Relaxed structures from a DFT study of Mg on Ga's site next to a vacancy of Ga in GaP (F-43m)

They can include metastable forms, forms that only their symmetry keeps from distorting, and reference structures, such as a clean host or a free molecule. Many lattices were held, and may come from another functional. Learned potentials proposed many of the starting structures, and made any amorphous part.

A supercell with the defect (106 Ga, 1 Mg and 108 P atoms, charge -2), relaxed in r2SCAN:
215
Lattice="0 0 16.3558 0 16.3559 0 -16.3559 0 0" pbc="T T T"
Ga -8.178 2.733 0.009
Ga -10.879 5.47 0.022
Ga -13.625 8.159 0.008
Ga -8.144 8.166 0.011
Ga -10.853 10.821 0.043
Ga -8.192 13.639 -0.002
Ga -2.675 13.656 0.002
P -4.065 1.355 1.347
P -1.348 9.561 1.348
P -14.96 12.332 1.283
P -4.07 12.279 1.344
P -12.256 15.001 1.319
P -1.262 15.021 1.26
P -14.901 1.398 1.357
P -9.529 1.369 1.374
P -12.237 4.121 1.375
P -6.798 4.089 1.37
P -1.35 4.066 1.35
P -14.994 6.8 1.366
P -9.517 6.832 1.386
P -4.074 6.818 1.358
P -12.264 9.511 1.391
P -6.797 9.55 1.369
P -9.532 12.257 1.374
P -6.814 14.993 1.362
Ga -13.609 0.014 2.703
Ga -8.177 0.006 2.726
Ga -16.31 2.696 2.688
Ga -10.897 2.733 2.727
Ga -5.433 2.711 2.719
Ga -13.619 5.447 2.734
Ga -8.168 5.444 2.737
Ga -2.707 5.438 2.707
Ga -16.347 8.186 2.711
Ga -5.44 8.177 2.725
Ga -13.627 10.949 2.682
Ga -8.167 10.909 2.737
Ga -2.716 10.916 2.715
Ga -10.915 13.648 2.7
Ga -5.437 13.637 2.718
Ga -0.004 13.657 2.674
Ga -2.657 16.327 2.656
Ga -10.897 8.169 2.758
P -12.245 1.354 4.098
P -6.811 1.361 4.097
P -1.348 1.355 4.064
P -14.988 4.079 4.088
P -9.534 4.086 4.108
P -4.082 4.088 4.082
P -12.264 6.811 4.117
P -6.808 6.819 4.095
P -1.358 6.818 4.074
P -4.083 9.549 4.082
P -14.985 9.57 4.061
P -9.537 9.553 4.109
P -12.265 12.282 4.081
P -6.808 12.28 4.097
P -1.345 12.279 4.069
P -14.985 14.997 4.068
P -9.544 14.993 4.087
P -4.072 15.008 4.07
Ga -2.719 2.71 5.433
Ga -16.353 5.444 5.434
Ga -13.631 8.204 5.443
Ga -2.725 8.176 5.44
Ga 0.001 10.915 5.44
Ga -13.638 13.641 5.444
Ga -2.719 13.637 5.436
Ga -16.349 16.352 5.439
Ga -13.629 2.707 5.451
Ga -8.181 2.714 5.469
Ga -10.907 5.436 5.475
Ga -5.45 5.445 5.451
Ga -8.179 8.177 5.461
Ga -10.911 10.925 5.461
Ga -5.451 10.907 5.45
Ga -8.187 13.638 5.461
Ga -10.904 16.352 5.464
Ga -5.46 16.35 5.459
P -14.998 1.353 6.824
P -9.557 1.354 6.845
P -4.096 1.36 6.811
P -12.273 4.065 6.835
P -6.821 4.087 6.822
P -1.369 4.087 6.799
P -14.992 6.816 6.787
P -9.545 6.814 6.828
P -4.095 6.818 6.809
P -6.821 9.549 6.82
P -1.369 9.548 6.797
P -12.271 9.561 6.828
P -14.997 12.274 6.815
P -9.556 12.29 6.841
P -4.097 12.279 6.807
P -12.278 14.994 6.827
P -1.363 14.993 6.812
P -6.854 15.004 6.854
Ga -0.011 8.163 8.143
Ga -2.726 0.004 8.177
Ga -10.931 2.695 8.224
Ga -5.469 2.713 8.182
Ga -0.008 2.732 8.179
Ga -13.642 5.45 8.171
Ga -8.191 5.44 8.192
Ga -2.737 5.442 8.168
Ga -10.912 8.181 8.185
Ga -5.461 8.176 8.179
Ga -13.643 10.92 8.194
Ga -8.186 10.915 8.186
Ga -2.738 10.908 8.166
Ga -10.932 13.647 8.219
Ga -5.462 13.638 8.186
Ga 0 13.637 8.19
Ga -13.654 16.335 8.208
Ga -8.254 16.348 8.254
P -1.373 1.366 9.53
P -15.009 4.109 9.53
P -4.107 4.084 9.536
P -12.266 6.802 9.536
P -6.827 6.813 9.545
P -1.385 6.828 9.518
P -14.997 9.501 9.506
P -9.548 9.549 9.548
P -4.109 9.551 9.537
P -1.375 12.255 9.53
P -4.089 14.992 9.542
P -12.343 1.367 9.598
P -6.845 1.354 9.557
P -9.558 4.075 9.558
P -12.29 12.286 9.584
P -6.841 12.289 9.555
P -15.019 14.989 9.578
P -9.681 15.023 9.68
Ga -8.226 2.693 10.931
Ga -2.725 2.731 10.898
Ga -10.929 5.43 10.928
Ga -5.476 5.433 10.907
Ga -0.022 5.467 10.881
Ga -13.637 8.154 10.896
Ga -8.185 8.181 10.911
Ga -2.76 8.164 10.896
Ga -0.046 10.817 10.85
Ga -10.917 10.905 10.916
Ga -5.462 10.923 10.91
Ga -8.22 13.646 10.931
Ga -2.702 13.646 10.913
Ga -5.465 16.351 10.904
Ga -16.314 0.099 10.953
Ga -13.747 2.711 10.976
Ga -13.702 13.595 10.976
Ga -11.121 0.048 11.118
P -4.098 1.353 12.245
P -1.37 4.116 12.24
P -15.027 12.112 12.203
P -9.601 1.366 12.343
P -12.28 4.07 12.28
P -6.836 4.063 12.273
P -14.998 6.803 12.263
P -9.536 6.802 12.266
P -4.117 6.807 12.265
P -12.258 9.503 12.257
P -1.392 9.508 12.263
P -6.827 9.559 12.271
P -9.584 12.286 12.29
P -4.082 12.28 12.264
P -6.828 14.994 12.278
P -1.321 14.998 12.254
P -14.905 1.278 12.364
P -12.684 14.919 12.679
Ga -16.326 2.701 13.532
Ga -16.196 13.633 13.533
Ga -2.703 0.012 13.609
Ga -5.451 2.706 13.629
Ga -13.639 5.428 13.639
Ga -2.732 5.444 13.62
Ga -8.169 5.452 13.641
Ga -10.896 8.155 13.637
Ga -5.441 8.203 13.63
Ga -0.008 8.157 13.625
Ga -13.625 10.845 13.625
Ga -8.195 10.92 13.642
Ga -2.682 10.948 13.624
Ga -5.446 13.64 13.637
Ga -10.973 2.716 13.748
Ga -10.978 13.597 13.698
Ga -8.209 16.335 13.653
P -14.394 14.975 14.387
P -12.362 1.287 14.909
P -1.359 1.396 14.903
P -6.825 1.353 14.997
P -14.986 4.056 14.987
P -9.527 4.113 15.01
P -4.089 4.078 14.989
P -12.262 6.804 14.999
P -6.786 6.82 14.992
P -1.365 6.799 14.994
P -14.998 9.511 14.997
P -9.508 9.503 14.997
P -4.06 9.571 14.985
P -12.206 12.116 15.025
P -6.817 12.275 14.996
P -1.284 12.332 14.958
P -9.581 14.991 15.017
P -4.07 14.996 14.984
Mg -16.029 16.338 16.03
Ga -13.539 13.636 16.195
Ga -10.954 0.103 16.314
Ga -13.528 2.708 16.33
Ga -2.689 2.696 16.31
Ga -16.336 5.419 16.336
Ga -2.711 8.186 16.347
Ga -16.335 10.929 16.334
Ga -5.44 16.351 16.349
Ga -5.435 5.446 16.352
Ga -5.44 10.916 16.353
